| Crystal | Space group | Functional | Remark | Formation energy referenced to the Ibam phases of Sr₂OI₂ and Sr₂OBr₂ [meV/atom] |
|---|---|---|---|---|
| Sr₄O₂IBr₃ | Cm | r²SCAN+D3(BJ) | doubtful: it includes the strain energy of another functional's geometry | 7.894 |